wurtzite (B4) ZnO with a bare (10-10) surface, surface Zn atom (bonded to 3 O, and to N of the adsorbate; 0.1 Å above the adsorbate-free surface's top heavy atom; one of 2 alike) beside the adsorbed product of the step SiH(NMe2)3 → SiH(NMe2)2* + NMe2*, 0.75 nm⁻² coverage by HSE06 ΔSCF on r²SCAN+rVV10 geometries (remark: its lab check passed, but had no case like this; its calibration, in a metal, may not carry over; the product may have lower forms) -> E_B(Zn 2p3/2) (adsorbate-free surface E_vac = 0, calibrated to one experimental line) 1025.97 eV